DFT results

At the r2SCAN level, an additional C atom in a-W₄N (in one cell, at the most stable site, with nearby atoms W 2.09, W 2.17, W 2.18, W 2.28, W 2.33, W 2.37, W 2.43 Å away) (remark: a learned potential made the glass) shows a vibrational frequency of C in the fixed host (lowest of three modes) of 402 cm⁻¹, a vibrational frequency of C in the fixed host (middle of three modes) of 569 cm⁻¹ and a vibrational frequency of C in the fixed host (highest of three modes) of 661 cm⁻¹.

According to rev-vdW-DF2, subsurface interstitial C under the Si-terminated ZrSi2(021) surface (axes c < a < b, 1.6 C atoms/nm², most stable site 2.58 to 5.16 Å deep) has a vibrational frequency of C in the fixed host (lowest of three modes) of 503 cm⁻¹, a vibrational frequency of C in the fixed host (middle of three modes) of 594 cm⁻¹ and a vibrational frequency of C in the fixed host (highest of three modes) of 777 cm⁻¹.

At the r2SCAN level, an additional C atom in a-Ta₅₀C₂₅N₂₅ (one cell, ground-state site, nearest neighbors Ta at 2.21, 2.22, 2.30, 2.30, 2.31 and 2.35 Å) (remark: a learned potential made the glass) shows a vibrational frequency of C in the fixed host (lowest of three modes) of 503 cm⁻¹, a vibrational frequency of C in the fixed host (middle of three modes) of 578 cm⁻¹ and a vibrational frequency of C in the fixed host (highest of three modes) of 611 cm⁻¹.